According to r²SCAN+rVV10 shifted to the HSE06 gap, C8H4O6U (C2/c, No. 15) has a refractive index n at 20° from [100] (λ = 589 nm) of 1.65, a real part of the refractive index for E ∥ b at 589 nm of 2.00 and a RI at 589 nm (17° from the c axis) of 2.02.